Computed values

When Cu2SrGeS4 in #121 is calculated with r2SCAN+rVV10, the net magnetization is 0.0 μB/atom.

We ran GGA-PBEsol on Hg8Cd7PdO16 in C2/m (remark: the magnetic order is undecided) and found that its net magnetization is 0.0 μB/atom.

When 4Hc-TaSe2 is calculated with vdW-DF-cx, the net magnetization is 0.0 μB/atom.

When VZrCrTe4 in #8 is calculated with r²SCAN (remark: the magnetic order is undecided), the net magnetization is 0.0 μB/atom.

When AuAg24P7Te32 in #1 is calculated with r2SCAN+rVV10, the net magnetization is 0.0 μB/atom.

When NaPtCu in Imma is calculated with r2SCAN+rVV10, the net magnetization is 0.0 μB/atom.

When wurtzite LiCl is calculated with r²SCAN, the net magnetization is 0.0 μB/atom.

When TlCdAc2 in #225 is calculated with r²SCAN, the net magnetization is 0.2 μB/atom.